Simulation summary

formula, space group, system, theory, result
LiCa₂C₃H(100), #127, terminated by Ca over C, r2SCAN, outward relaxation of surface Ca atoms relative to the slab center 0.20 angstrom
Ba(AsF₆)(BF₄), #62, "(100) surface, terminated by 3 F over F, As and 3 F, from the bulk band edges", HSE06, valence band maximum below the vacuum level 12.27 eV
spinel CuCr₂S₄(100), -, terminated by Cr₂S₄ over Cu, r2SCAN, electron work function 5.79 eV
YZnSn(101̄0), #194, "terminated by 0.5 Y (out of 2 Y) over Zn (out of ZnSn), Sn (out of ZnSn), 1.5 Y (out of 2 Y) and ZnSn", r2SCAN, specific surface energy 1.40 J/m^2
Mg₂Si₂AsP₃, #5, "Al atom occupying a Si lattice site, Δμ at the growth limit of lowest defect ΔHf", r²SCAN with HSE06 band edges, defect formation enthalpy with the Fermi energy at midgap 0.73 eV
Ca6Au5Ge, Cmmm, "neutral Ca vacancy, site 8n at 0 0.33 0.25, Ca-rich", r2SCAN, ΔEf without atomic relaxation 2.56 eV
HoCd2, P6/mmm, "(0001) surface, ending in half a plane of Ho over 2 Cd", r2SCAN, outward relaxation of surface Ho atoms relative to the slab center -0.35 angstrom
MgH₄C₄O₆(110), #15, terminated by H over O, r2SCAN, outward relaxation of surface H atoms relative to the slab center -0.33 angstrom
MnSnSe₄, #12, -, r²SCAN+rVV10, Φ_monolayer 5.86 eV; net magnetic moment of the monolayer 2.96 μB per formula unit; layer thickness between outermost atomic planes 3.04 angstrom; d_interlayer (bulk) 5.95 angstrom; closest atomic contact between neighboring layers 3.54 angstrom
Ba3Y4O9, R32, "(10-11) surface, ending in O over O and Ba, from the bulk band edges", HSE06, valence band maximum below the vacuum level 5.43 eV
Rb2CdCl4, I4/mmm, "Cl vacancy, site 4e at 0 0 0.16", r²SCAN+rVV10 with HSE06 band edges, N_unpaired (q = +1) 0.00; N_unpaired (q = 0) 1; N_unpaired (q = -1) 0.00
CuAsS₂, #62, -, HSE06, theoretical monolayer energy gap 0.96 eV